Calculated properties

With r2SCAN on r2SCAN+rVV10 geometries, we obtain for one CO molecule in a-SiOC (9 at.% C, H-free, Si₄₂C₁₀O₆₄ supercell) (within a ring of 10 Si, 1 C and 9 O at a single cell's bottleneck, centred 2.35 Å from the nearest atom of the undeformed glass, tightest contact 2.55 Å from C to O) (remark: not checked against measurements; the glass is a bond-switching model; for the intact gas, which may also react with the glass) a permeation energy barrier ΔE_perm (top of the easiest pathway through the glass, with the free gas as zero) of 0.73 eV and an activation energy for diffusion, from the most stable site to the top of the easiest path through the glass of 0.85 eV.
With a mean-field microkinetic model on rev-vdW-DF2 (worse than guessing on published processes), we obtain for thermal TiSi₂ ALD on Si-terminated C49-TiSi₂(021) (a < c < b) using TiCl₄/SiH₂I₂ cycles (doses: 10 Pa for 2 s then 100 Pa for 10 s, with 5 s purges) (remark: this model missed its lab check; no growth of TiSi2; that may be false, as this functional puts deposition too far uphill) a net Si gain per ALD cycle at a substrate temperature of 100 °C of 0.00 atoms/nm², a net Ti gain per ALD cycle at a substrate temperature of 100 °C of 0.00 atoms/nm², a net Si gain per ALD cycle at a substrate temperature of 300 °C of 0.00 atoms/nm², a net Ti gain per ALD cycle at a substrate temperature of 300 °C of 0.00 atoms/nm², a net Si gain per ALD cycle at a substrate temperature of 400 °C of -0.15 atoms/nm² and a net Ti gain per ALD cycle at a substrate temperature of 400 °C of -0.076 atoms/nm².
With r2SCAN+rVV10, we obtain for the etch step *Ru + *F → RuF(g) (the Ru is an adatom, and takes F from the terrace) on Ru(0001) with a terrace F density of 1.0 per nm² (surface unit cell of 1.01 nm²) (remark: the saddle may be that of another motion) a q_Bader(F, reacting atom) at the TS of -0.66 e.
Calculations on a regular Al-O bond near the interface of amorphous Al2O3 on amorphous InGaZn4O7 (1.3 Å into the amorphous Al2O3 from interface 2, total charge 0, reaction: Al-O + H2 → Al-H + H-O) with HISS (remark: one path at one site in one model; not checked against measurements) yield an energy of the initial state with respect to the neutral site plus free H₂ of 0.47 eV and an energy of the final state with respect to the neutral site plus free H₂ of 2.49 eV.
With transition-state theory on ωB97M-V//r2SCAN+rVV10, we obtain for the reaction Si3H8(g) + H* → SiH3* + Si2H6(g) (exchange with a surface group; the molecule's Si atom gives one of its own H atoms to the leaving group, and takes the surface's) at a surface Si atom at a step's edge on Si(001)-(2×1)-H surface with SB steps (unrebonded) (surface cell area 4.73 nm²) (remark: not checked against measurements) a log10 of the number of barrier crossings per second per free site from the gas at 1 Torr, 400 °C of -8.1, a log10 of the number of barrier crossings per second per free site from the gas at 1 Torr, 600 °C of -5.9, a log10 of the number of barrier crossings per second per free site from the gas at 1 Torr, 800 °C of -4.5, a log10 of the number of barrier crossings per second per free site from the gas at 1 Torr, 1000 °C of -3.5, a log10 k_ads→TS (k in s⁻¹) at 400 °C of 0.2 and a log10 k_ads→TS (k in s⁻¹) at 600 °C of 3.0.
Calculations on an O atom (bonded to 1 Si at 1.67 Å and 3 Al at 1.94 to 2.19 Å; 0.8 Å into the amorphous Al2O3 from the interface at the Si face (0001) of 4H-SiC) in a stack of Al₂O₃/4H-SiC(0001) with HSE06 ΔSCF (remark: atoms' shifts narrowly missed their lab check; one small model of the interface) yield an O 1s binding energy shift relative to the average inside the amorphous Al₂O₃ of -0.32 eV.
Calculations on an isolated slab with 5 metal-atom layers built from bulk ferroelectric Pca21 HfO₂ in the (111) orientation (bulk P ∥ c, 1 × [substitutional N_O on the +P face, H⁺(ads) on the −P face] per 45 Å² cell) with r2SCAN+rVV10 (remark: not checked against measurements) yield a surface stress component parallel to the 7.11 Å lattice vector (positive = tensile) of 3.93 N/m, a diagonal component of the surface stress tensor perpendicular to the 7.11 Å lattice vector (tension taken as positive) of 3.57 N/m and a magnitude of the shear component of the surface stress along the 7.11 Å axis of 0.12 N/m.
Calculations on a Ge vacancy near the pseudomorphic Si₀.₅Ge₀.₅/Si(001) interface (4.9 Å from interface 1 on the Si₀.₅Ge₀.₅ side, at a site with 2 Ge and 2 Si nearest neighbours) with r²SCAN (remark: one site in one model; the same calculation in HSE06 missed its lab check) yield an effective correlation energy U (negative for negative-U behavior), charge state -1 of 0.12 eV.
With GGA-PBEsol, we obtain for randomly distributed substitutional Ge on Si sites in cobalt monosilicide (No. 198) (c = 3.1/100 per lattice site, or 6% relative to Si sites only) an atomic RMSD from ideal lattice sites of 0.02 Å and a largest principal strain against the perfect crystal at equal volume (in any cell, uncertain by up to 2 points) of 0.1 %.
With PBEsol on HSE06 geometries, we obtain for an O vacancy (charge +2; 3.3 Å into the amorphous Al2O3 from the interface; nearest its centre are Al at 2.2 Å, O at 2.5 Å and Al at 2.5 Å) in a stack of Al₂O₃ on the cation-terminated In₀.₅Ga₀.₅As(001) surface (remark: atoms' shifts narrowly missed their lab check; one small model of the interface; the alloy is an ordered stand-in) a defect-induced O 1s XPS binding energy shift in the initial-state approximation for the one atom of the higher-valued of 2 types located 2.7 Å from the center of the defect of 1.44 eV, a defect-induced initial-state O 1s CLS of a single atom at 2.8 Å from the centre of the defect of 0.32 eV, a defect-induced initial-state Al 2p CLS of a single atom at 2.8 Å from the centre of the defect of 0.34 eV, a defect-induced O 1s core-level binding energy shift (initial-state approximation, single atom at 2.9 Å from the defect centre, 3rd highest in value of 3 groups there) of 0.49 eV, a change in O 1s binding energy on introducing the defect (initial-state model, single-atom value, 2nd highest among 3 kinds of site 2.9 Å from the defect centre) of 0.59 eV and a defect-induced chemical shift of the oxygen 1s binding energy (initial state, one atom, highest value among 3 environments at 2.9 Å from the defect centre) of 0.65 eV.
Calculations on the aqueous cleavage of the Zn-O bond of Zn(OH)(H2O)2-OZn(OH)(H2O)2 (a cluster model of an oxide of In, Ga, Zn or Sn, such as IGZO or ITO) by water (helped by NH3) (explicit solvation by 3 extra waters, 1 molar etchant, hydrolytic mechanism) with r2SCAN-D4/SMD//B3LYP-D4 (remark: this method missed its lab check; the metal has fewer neighbors than in many solids, so may react far more easily than its film; the metal may hold too few waters; ωB97M-V's barriers on metals are below measured ones; forms with a further bridge, which can be much lower, were left out) yield a ΔG‡(25 °C, largest rise from reactants or any earlier minimum, incl. off-path) of 62.7 kJ mol⁻¹ and a per-bond log10 TST rate (rate in s⁻¹) for 1 M etchant at T = 25 °C of 1.8.
Calculations on a free-standing 0.61 nm thick (110) film of NiAl (Pm-3m) (3 atomic layers, with 8.6 N atoms/nm² adsorbed in an ordered layer on the top face) with r²SCAN (remark: the adsorbed layer is unstable against desorbing as molecules) yield an adsorbate height h_N measured from the film's topmost atom of 0.60 Å, a smallest N adatom–Al nearest-neighbour separation of 1.78 Å and a smallest N adatom–Ni nearest-neighbour separation of 1.79 Å.
Calculations on CCC_ads on molybdenum (110) with rev-vdW-DF2 (remark: this method missed its lab check) yield a reaction energy of formation from gaseous CH₄ and gaseous H₂ of 3.25 eV.
With rev-vdW-DF2, we obtain for P_Mo in Mo₃Si(110) (Si-terminated, site depth 0.6 Å) (P displaced from the lattice site after relaxation) a P height above the topmost atoms of the clean surface of 0.54 Å, an off-center displacement of P of 2.26 Å, a closest phosphorus–silicon contact distance of 2.34 Å, a closest phosphorus–molybdenum contact distance of 2.54 Å, a net charge on phosphorus (Bader partitioning) of -0.68 e and a largest host-lattice atomic displacement u_max of 0.11 Å.
Calculations on an isolated pair of neutral Zr and Ru atoms (lowest electronic state found, spin-unrestricted) with scalar-relativistic r2SCAN yield an expectation value of S² at a separation of 1.3 Å of 0.32, an expectation value of S² at a separation of 1.4 Å of 0.36, an expectation value of S² at a separation of 1.5 Å of 0.34, an expectation value of S² at a separation of 1.6 Å of 0.26, an expectation value of S² at a separation of 1.8 Å of 0.00 and an expectation value of S² at a separation of 2 Å of 0.00.
With ωB97M-V//PBE0-D3(BJ), we obtain for the gas-phase reaction Sn(OtBu)4 + HF → SnF(OtBu)3 + tBuOH (remark: not checked against measurements) an enthalpy of reaction at 298 K of -22.2 kJ mol⁻¹, a Gibbs free energy change of the reaction at 298 K and 1 bar of -38 kJ mol⁻¹, a Gibbs free energy change of the reaction at 500 K and 1 bar of -51 kJ mol⁻¹ and a Gibbs free energy change of the reaction at 700 K and 1 bar of -63 kJ mol⁻¹.